Simulation summary

compound; case; method; remark; result
amorphous-phase InGaZnO4; "Zn atom (bonded to 4 O; 3.13 Å from the defect) at an O vacancy holding one H (charge -1; as H on metal; the missing O was bonded to 1 In, 2 Ga and 1 Zn; nearest metals Ga at 2.0 Å, Zn at 2.0 Å, Ga at 2.2 Å, In at 2.4 Å and Zn at 3.3 Å)"; r²SCAN; "such values missed their lab check; a learned potential made the glass; it may ionize in a larger cell; metals trap two of the electrons, and in HSE06 such forms are almost never as stable as charge +1; the sign means little, as η is near 1"; "C_Q(⁶⁷Zn) -17.8 MHz; electric-field-gradient (EFG) asymmetry η 0.93"
the reaction CH3CHCH2* → CH2CHCH2* + H* on Al/Co-terminated CoAl(110); -; rev-vdW-DF2; not checked against measurements; reaction energy at infinite separation of the adsorbed species -0.22 eV